DFT results

Calculations on Si on the P site (Si_P) in orthorhombic BeGePAs (I2₁2₁2₁) (1 of 16 replaced) with r2SCAN+D3(BJ)-ATM (remark: doubtful) yield a substitution energy E_sub of 1.78 eV. Calculations on I on the S site (I_S) (site 1 of 4) in 8H-zinc monosulfide (P6₃mc) (1 of 32 replaced) with SevenNet-l3i5 (machine-learned potential) yield a substitution energy E_sub of 0.97 eV. With rev-vdW-DF2, we obtain for Au substituting for Cu in CuAl5 (P-3m1) (1 in 4) (remark: doubtful: it includes the strain energy of another functional's geometry) a substitution energy E_sub of -0.41 eV. Calculations on Ti on the Ta site (Ti_Ta) (site 1 of 2) in monoclinic Ta₂MoAlN₂ (P2₁/m) (1 of 8 replaced) with MACE-MPA-0 (machine-learned potential) yield a substitution energy E_sub of -1.22 eV. Calculations on As on the Se site (As_Se) (site 4 of 4) in monoclinic Mg₃Pb₄S₃Se₄ (Cm) (1 of 12 replaced) with PBEsol yield a substitution energy E_sub of 1.75 eV. Calculations on Ge on the Al site (Ge_Al) in tetragonal Cu₂ZnAlSe₄ (I4̄2m) (1 of 4 replaced) with PET-MAD-S 1.6 (machine-learned potential) yield a substitution energy E_sub of 1.54 eV. With r²SCAN, we obtain for I substituting for Se in Bi4SeS (P-3m1) (1 in 6) a substitution energy E_sub of -0.77 eV. With optB88-vdW, we obtain for Nb substituting for Al in PdAl (P213) (1 in 16) (remark: doubtful: it includes the strain energy of another functional's geometry) a substitution energy E_sub of 1.63 eV. Calculations on Au on the Al site (Au_Al) in B2 cobalt monoaluminide (Pm3̄m) (1 of 16 replaced) with PET-OMat-S (machine-learned potential) yield a substitution energy E_sub of 2.33 eV. With r2SCAN+SOC, we obtain for Mo on the Nb site (Mo_Nb) (site 3 of 3) in monoclinic Nb₃WV₂C₆ (Pm) (1 of 6 replaced) a substitution energy E_sub of 1.47 eV. With PBEsol, we obtain for Co on the Ag site (Co_Ag) (site 2 of 3) in monoclinic Ag₄SiSe₄ (Cm) (1 of 16 replaced) a substitution energy E_sub of 1.15 eV. With r2SCAN+rVV10, we obtain for Co on the Ir site (Co_Ir) in skutterudite iridium triarsenide (1 of 8 replaced) a substitution energy E_sub of 0.88 eV. With rVV10, we obtain for Mg on the Mn site (Mg_Mn) in AlB2-type manganese diboride (1 of 8 replaced) (remark: doubtful: it includes the strain energy of another functional's geometry) a substitution energy E_sub of 0.94 eV. With PET-OMAD-S (machine-learned potential), we obtain for N on the C site (N_C) (site 6 of 6) in trigonal Ta₂NbSi₃C₆ (P3m1) (1 of 24 replaced) a substitution energy E_sub of -1.30 eV. Calculations on Ga on the In site (Ga_In) in monoclinic Ba₃In₂P₄ (C2/c) (1 of 8 replaced) with HSE06 yield a substitution energy E_sub of -0.11 eV. Calculations on In on the B site (In_B) in tetragonal Ga₂AlBN₄ (P4̄2m) (1 of 4 replaced) with PBEsol yield a substitution energy E_sub of 1.49 eV. With optB88-vdW, we obtain for Cd substituting for Zn (next to 4 Se) in Hg4Zn2Se3Te3 (P3m1) (1 in 6) (remark: doubtful: it includes the strain energy of another functional's geometry) a substitution energy E_sub of -0.26 eV. Calculations on Sb substituting for Ta in B-Ta2O5 (C2/c) (1 in 8) with PET-OMat-S (machine-learned potential) yield a substitution energy E_sub of 5.46 eV. With PBEsol, we obtain for Ni on the Pt site (Ni_Pt) in tetragonal Y₂Pt₂Sn (P4/mbm) (1 of 12 replaced) a substitution energy E_sub of 1.31 eV. Calculations on Al substituting for Sn in Co4Ga3Sn (R-3m) (1 in 4) with r2SCAN+rVV10 (remark: doubtful) yield a substitution energy E_sub of -1.52 eV. Calculations on Fe on the Co site (Fe_Co) in orthorhombic NbRuCoAg (Pmmm) (1 of 8 replaced) with MACE-MPA-0 (machine-learned potential) (remark: doubtful: it relaxed to a cell whose proportions differ from the given one's by over 8%) yield a substitution energy E_sub of 0.15 eV. Calculations on Pt on the Zn site (Pt_Zn) in tetragonal Cu₂ZnGeTe₄ (I4̄2m) (1 of 4 replaced) with MACE-MPA-0+D3(BJ) (machine-learned potential) yield a substitution energy E_sub of 0.71 eV. With r²SCAN, we obtain for Sb on the Sn site (Sb_Sn) in triclinic Pb₈Sn₂S₅Se₅ (P1̄) (1 of 4 replaced) (remark: doubtful) a substitution energy E_sub of 1.10 eV. Calculations on Si substituting for In in Pd2InGa (P4/mmm) (1 in 8) with r²SCAN yield a substitution energy E_sub of 1.06 eV.